Simulation summary

According to transition-state theory on rev-vdW-DF2//r2SCAN+rVV10, the reaction [C5H7O2]* + Hf(NMe2)4 → NMe2* + [C5H7O2]Hf(NMe2)3* (Hf(NMe2)4 = tetrakis(dimethylamido)hafnium) at a full inhibitor layer of acetylacetone (enol) (bound by Hacac + OH* → C5H7O2* + H2O; 3.1 per nm²), less one molecule per cell, on amorphous Ta2O5 surface with an OH density of 4.7 nm⁻² (1.27 nm² cell, gas at 10 Pa) (remark: not checked against measurements; from a constrained structure, not a true saddle; one patch of a glass that a learned potential made; other bonds change too; the product can fall back, so it assumes a further step that takes 1 s; the slab has a lower form; with estimated vibrations) has a log10 of the net turnover frequency in s⁻¹ at 150 °C, neglecting competing reactions of -3.1, a log10 of the net turnover frequency in s⁻¹ at 250 °C, neglecting competing reactions of -5.9 and a log10 of the net turnover frequency in s⁻¹ at 350 °C, neglecting competing reactions of -8.1. At the transition-state theory on rev-vdW-DF2//r2SCAN+rVV10 level, the reaction [S]* + HfCp2Cl2 → Cl* + [S]Hf(C5H5)2Cl* (HfCp2Cl2 = dichlorobis(cyclopentadienyl)hafnium) at a full inhibitor layer of butanethiol (bound by BuSH → C4H9* + S* + ½ H2; 2.7 per nm²) on clean tungsten (110) surface (1.48 nm² cell, gas at 10 Pa) (remark: not checked against measurements; from a constrained structure, not a true saddle; the product can fall back, so it assumes a further step that takes 1 s; the separated products may be too high; with estimated vibrations) shows a log10 of the net turnover frequency in s⁻¹ at 150 °C, neglecting competing reactions of -17.5, a log10 of the net turnover frequency in s⁻¹ at 250 °C, neglecting competing reactions of -17.0 and a log10 of the net turnover frequency in s⁻¹ at 350 °C, neglecting competing reactions of -16.7. According to transition-state theory on optB88-vdW//r2SCAN+rVV10, the reaction C3H9Si* + H2 → C3H10Si + H* at a full inhibitor layer of hexamethyldisilazane (bound by SiMe3(NHSiMe3) + H* → SiC3H9* + SiC3H11N; 2.8 per nm²) on amorphous SiO2 surface with an OH density of 4.1 nm⁻² (1.45 nm² cell, gas at 10 Pa) (remark: r2SCAN+rVV10 missed its lab check on layers' densities and losses; one patch of a glass that a learned potential made; the loss may only thin the layer; the slab has a lower form) has a log10 of the net turnover frequency in s⁻¹ at 150 °C, neglecting competing reactions of -26.6, a log10 of the net turnover frequency in s⁻¹ at 250 °C, neglecting competing reactions of -20.9, a log10 of the net turnover frequency in s⁻¹ at 350 °C, neglecting competing reactions of -17.1 and a log10 of the net turnover frequency in s⁻¹ at 450 °C, neglecting competing reactions of -14.3. At the transition-state theory on optB88-vdW//r2SCAN+rVV10 level, the reaction butanal → butanal* (bound by its C and its O) on amorphous Al2O3 surface with an OH density of 7.2 nm⁻² (1.11 nm² cell, gas at 10 Pa) (remark: r2SCAN+rVV10 missed its lab check on sticking probabilities; includes a surface proton's move; one patch of a glass that a learned potential made; the product can fall back, so it assumes a further step that takes 1 s; the product is barely a minimum; the slab has a lower form; with estimated vibrations) shows a log10 of the net turnover frequency in s⁻¹ at 150 °C, neglecting competing reactions of -9.3, a log10 of the net turnover frequency in s⁻¹ at 250 °C, neglecting competing reactions of -10.3, a log10 of the net turnover frequency in s⁻¹ at 350 °C, neglecting competing reactions of -11.0 and a log10 of the net turnover frequency in s⁻¹ at 450 °C, neglecting competing reactions of -11.5. According to transition-state theory on HSE06-D3(BJ)//r2SCAN+rVV10, the reaction O-H* + Ru(dmbd)(CO)3 → O-Ru(CO)3(dmbd·H)* (Ru(dmbd)(CO)3 = tricarbonyl(2,3-dimethylbutadiene)ruthenium) on amorphous MoO3 surface bearing 4.1 OH groups per square nanometer, a model of the native oxide on Mo metal (1.46 nm² cell, gas at 10 Pa) (remark: r2SCAN+rVV10 missed its lab check on sticking probabilities; a lower path may exist; a structure isn't fully relaxed; an electron probably moves on adsorption; its electronic state is in doubt; one patch of a glass that a learned potential made; the path was followed in a higher electronic state; the product can fall back, so it assumes a further step that takes 1 s) has a log10 of the net turnover frequency in s⁻¹ at 150 °C, neglecting competing reactions of -2.0, a log10 of the net turnover frequency in s⁻¹ at 250 °C, neglecting competing reactions of -4.5, a log10 of the net turnover frequency in s⁻¹ at 350 °C, neglecting competing reactions of -6.1 and a log10 of the net turnover frequency in s⁻¹ at 450 °C, neglecting competing reactions of -7.3. According to transition-state theory on rev-vdW-DF2//r2SCAN+rVV10, the reaction [C5H13O2Si]* + Ru(EtCp)2 → EtCp* + [C5H13O2Si]Ru(EtCp)* (Ru(EtCp)2 = bis(ethylcyclopentadienyl)ruthenium) at a full inhibitor layer of trimethoxy(propyl)silane (bound by Si(nPr)(OMe)3 → SiC5H13O2* + CH2O* + ½ H2; 2.0 per nm²) on bare Mo(110) (1.54 nm² cell, gas at 10 Pa) (remark: not checked against measurements; from a constrained structure, not a true saddle; the final products' energy is unknown; with estimated vibrations) has a log10 of the net turnover frequency in s⁻¹ at 150 °C, neglecting competing reactions of -40.3, a log10 of the net turnover frequency in s⁻¹ at 250 °C, neglecting competing reactions of -32.9 and a log10 of the net turnover frequency in s⁻¹ at 350 °C, neglecting competing reactions of -27.8. At the transition-state theory on rev-vdW-DF2//r2SCAN+rVV10 level, the reaction Hf(NEtMe)4 → Hf(NEtMe)3* + NEtMe* (Hf(NEtMe)4 = tetrakis(ethylmethylamido)hafnium) at a full inhibitor layer of 3-hexyne (bound by hexyne → C6H9* + ½ H2; 2.7 per nm²) on bare Cu(111) (1.48 nm² cell, gas at 10 Pa) (remark: not checked against measurements; an unconfirmed saddle; the product can fall back, so it assumes a further step that takes 1 s; with estimated vibrations) shows a log10 of the net turnover frequency in s⁻¹ at 150 °C, neglecting competing reactions of -32.2, a log10 of the net turnover frequency in s⁻¹ at 250 °C, neglecting competing reactions of -28.9 and a log10 of the net turnover frequency in s⁻¹ at 350 °C, neglecting competing reactions of -26.9. According to transition-state theory on rev-vdW-DF2//r2SCAN+rVV10, the reaction [C2H3O2]* + Ti(NMe2)4 → NMe2* + [C2H3O2]Ti(NMe2)3 (Ti(NMe2)4 = tetrakis(dimethylamido)titanium) at a full inhibitor layer of acetic acid (bound by AcOH + NH2* → C2H3O2* + NH3; 4.3 per nm²) on a-Si3N4 with 4.3 NH2/nm² and 4.3 NH/nm² (1.16 nm² cell, gas at 10 Pa) (remark: not checked against measurements; its edge-sharing tetrahedra may be unusually reactive; one patch of a glass that a learned potential made; the slab has a lower form; with estimated vibrations) has a log10 of the net turnover frequency in s⁻¹ at 150 °C, neglecting competing reactions of -33.3, a log10 of the net turnover frequency in s⁻¹ at 250 °C, neglecting competing reactions of -27.9 and a log10 of the net turnover frequency in s⁻¹ at 350 °C, neglecting competing reactions of -24.1. At the transition-state theory on rev-vdW-DF2//r2SCAN+rVV10 level, the reaction [C2HN3]H* + RuO4 → [C2HN3]ORuO2(OH)* at a full inhibitor layer of 1,2,4-triazole (bound by triazole → C2H2N3* + ½ H2; 5.6 per nm²) on bare TiN(100) (1.78 nm² cell, gas at 10 Pa) (remark: not checked against measurements; with estimated vibrations) shows a log10 of the net turnover frequency in s⁻¹ at 150 °C, neglecting competing reactions of -14.4, a log10 of the net turnover frequency in s⁻¹ at 250 °C, neglecting competing reactions of -11.6 and a log10 of the net turnover frequency in s⁻¹ at 350 °C, neglecting competing reactions of -9.7. According to transition-state theory on rev-vdW-DF2//r2SCAN+rVV10, the reaction O-H* + Ru(EtCp)2 → O-Ru(EtCp)* + EtCpH (Ru(EtCp)2 = bis(ethylcyclopentadienyl)ruthenium) at a full inhibitor layer of butanethiol (bound by BuSH + OH* → C4H9S* + H2O; 5.2 per nm²), less one molecule per cell, on amorphous InGaZnO4 surface with an OH density of 6.9 nm⁻² (1.16 nm² cell, gas at 10 Pa) (remark: not checked against measurements; a higher saddle may lie on the way; a lower path may exist; a spectator ligand has slipped on or left its metal; one patch of a glass that a learned potential made; the reference layer relaxed to a lower form; the slab has a lower form; with estimated vibrations) has a log10 of the net turnover frequency in s⁻¹ at 150 °C, neglecting competing reactions of -43.8, a log10 of the net turnover frequency in s⁻¹ at 250 °C, neglecting competing reactions of -35.7 and a log10 of the net turnover frequency in s⁻¹ at 350 °C, neglecting competing reactions of -30.3. At the transition-state theory on optB88-vdW//r2SCAN+rVV10 level, the reaction Hf(NMe2)4 → Hf(NMe2)3* + NMe2* (Hf(NMe2)4 = tetrakis(dimethylamido)hafnium) at a full inhibitor layer of bis(dimethylamino)dimethylsilane (bound by SiMe2(NMe2)2 + H* → SiC4H12N* + C2H7N; 1.4 per nm²), less one molecule per cell, on model native oxide of Cu: Cu2O(100), bridging OH coverage 5.6 per nm² (1.43 nm² cell, gas at 10 Pa) (remark: not checked against measurements; from a constrained structure, not a true saddle; in the adsorbed product the ligand only bridges to the surface; the product can fall back, so it assumes a further step that takes 1 s; with estimated vibrations) shows a log10 of the net turnover frequency in s⁻¹ at 150 °C, neglecting competing reactions of -1.8, a log10 of the net turnover frequency in s⁻¹ at 250 °C, neglecting competing reactions of -4.9 and a log10 of the net turnover frequency in s⁻¹ at 350 °C, neglecting competing reactions of -7.0. At the transition-state theory on ωB97M-V//r2SCAN+rVV10 level, the reaction O-H* + HfCpCl3 → O-HfCl3* + CpH (HfCpCl3 = trichloro(cyclopentadienyl)hafnium) at a full inhibitor layer of (dimethylamino)trimethylsilane (bound by SiMe3(NMe2) + H* → SiC3H9* + C2H7N; 2.5 per nm²) on amorphous HfO2 surface with an OH density of 6.7 nm⁻² (1.19 nm² cell, gas at 10 Pa) (remark: not checked against measurements; one patch of a glass that a learned potential made; with estimated vibrations) shows a log10 of the net turnover frequency in s⁻¹ at 150 °C, neglecting competing reactions of -11.2, a log10 of the net turnover frequency in s⁻¹ at 250 °C, neglecting competing reactions of -9.5 and a log10 of the net turnover frequency in s⁻¹ at 350 °C, neglecting competing reactions of -8.2. According to transition-state theory on r2SCAN+rVV10, the reaction Si-H* + BuSH → Si-SBu* + H2 (BuSH = butanethiol) on H-terminated Si0.5Ge0.5(100)-(2×1) (one H per dimer atom) (1.22 nm² cell, gas at 10 Pa) (remark: this method missed its lab check on sticking probabilities; one random arrangement of the alloy) has a log10 of the net turnover frequency in s⁻¹ at 150 °C, neglecting competing reactions of -14.2, a log10 of the net turnover frequency in s⁻¹ at 250 °C, neglecting competing reactions of -11.6, a log10 of the net turnover frequency in s⁻¹ at 350 °C, neglecting competing reactions of -9.9 and a log10 of the net turnover frequency in s⁻¹ at 450 °C, neglecting competing reactions of -8.5. According to transition-state theory on r2SCAN+rVV10, the reaction O-H* + MoO2Cl2 → O-MoO2Cl* + HCl at a full inhibitor layer of (dimethylamino)trimethylsilane (bound by SiMe3(NMe2) + H* → SiC3H9* + C2H7N; 2.7 per nm²) on W native oxide, modeled as a-WO3 with 4.1 OH/nm² (1.46 nm² cell, gas at 10 Pa) (remark: not checked against measurements; from a constrained structure, not a true saddle; one patch of a glass that a learned potential made; the products lie above the transition state; with estimated vibrations) has a log10 of the net turnover frequency in s⁻¹ at 250 °C, neglecting competing reactions of -11.4, a log10 of the net turnover frequency in s⁻¹ at 400 °C, neglecting competing reactions of -8.3 and a log10 of the net turnover frequency in s⁻¹ at 550 °C, neglecting competing reactions of -6.5. At the transition-state theory on optB88-vdW//r2SCAN+rVV10 level, the reaction [C4H9S]* + MoCl5 → Cl* + [C4H9S]MoCl4 at a full inhibitor layer of butanethiol (bound by BuSH + OH* → C4H9S* + H2O; 3.0 per nm²) on hydroxylated m-ZrO2(-111) with 4.5 bridging OH/nm² (1.33 nm² cell, gas at 10 Pa) (remark: not checked against measurements; in the adsorbed product the ligand only bridges to the surface; no saddle was found; the products lie above the transition state; with estimated vibrations) shows a log10 of the net turnover frequency in s⁻¹ at 250 °C, neglecting competing reactions of -0.4, a log10 of the net turnover frequency in s⁻¹ at 400 °C, neglecting competing reactions of 3.8 and a log10 of the net turnover frequency in s⁻¹ at 550 °C, neglecting competing reactions of 4.0. According to transition-state theory on r2SCAN+rVV10, the reaction OH* + BuPO3H2 → O2P(OH)Bu* + H2O (BuPO3H2 = butylphosphonic acid) on model of the native oxide film on cobalt, wurtzite CoO(0001) with bridging OH at a surface density of 5.7 nm⁻² (1.40 nm² cell, gas at 10 Pa) (remark: this method missed its lab check on sticking probabilities; an upper limit; no saddle was found; with estimated vibrations) has a log10 of the net turnover frequency in s⁻¹ at 150 °C, neglecting competing reactions of 4.3, a log10 of the net turnover frequency in s⁻¹ at 250 °C, neglecting competing reactions of 4.3, a log10 of the net turnover frequency in s⁻¹ at 350 °C, neglecting competing reactions of 4.3 and a log10 of the net turnover frequency in s⁻¹ at 450 °C, neglecting competing reactions of 4.2. According to transition-state theory on r2SCAN+rVV10, the reaction HfCp(NMe2)3 → Hf(C5H5)(NMe2)2* + NMe2* (HfCp(NMe2)3 = (cyclopentadienyl)tris(dimethylamido)hafnium) at a full inhibitor layer of butanal (bound by butanal → C4H7O* + ½ H2; 3.8 per nm²) on clean ruthenium (0001) surface (1.57 nm² cell, gas at 10 Pa) (remark: not checked against measurements; an unconfirmed saddle; the product can fall back, so it assumes a further step that takes 1 s; with estimated vibrations) has a log10 of the net turnover frequency in s⁻¹ at 150 °C, neglecting competing reactions of -30.5, a log10 of the net turnover frequency in s⁻¹ at 250 °C, neglecting competing reactions of -28.6 and a log10 of the net turnover frequency in s⁻¹ at 350 °C, neglecting competing reactions of -27.3. According to transition-state theory on ωB97M-V//r2SCAN+rVV10, the reaction O-H* + PH2(tBu) → O-PH(tBu)* + H2 (PH2(tBu) = (tert-butyl)phosphine) on amorphous Si2N2O with 1.7 NH2, 3.4 OH and 3.4 NH per nm² (1.18 nm² cell, gas at 10 Pa) (remark: r2SCAN+rVV10 missed its lab check on sticking probabilities; its edge-sharing tetrahedra may be unusually reactive; one patch of a glass that a learned potential made; the slab has a lower form; with estimated vibrations) has a log10 of the net turnover frequency in s⁻¹ at 150 °C, neglecting competing reactions of -26.1, a log10 of the net turnover frequency in s⁻¹ at 250 °C, neglecting competing reactions of -21.2, a log10 of the net turnover frequency in s⁻¹ at 350 °C, neglecting competing reactions of -17.9 and a log10 of the net turnover frequency in s⁻¹ at 450 °C, neglecting competing reactions of -15.4. According to transition-state theory on r2SCAN+rVV10, the reaction RuO4 → RuO3* + O* on clean iridium (111) surface (1.02 nm² cell, gas at 10 Pa) (remark: this method missed its lab check on sticking probabilities; a higher saddle may lie on the way; a lower, reacted state exists; an upper limit; no saddle was found) has a log10 of the net turnover frequency in s⁻¹ at 150 °C, neglecting competing reactions of 4.3, a log10 of the net turnover frequency in s⁻¹ at 250 °C, neglecting competing reactions of 4.3, a log10 of the net turnover frequency in s⁻¹ at 350 °C, neglecting competing reactions of 4.2 and a log10 of the net turnover frequency in s⁻¹ at 450 °C, neglecting competing reactions of 4.2.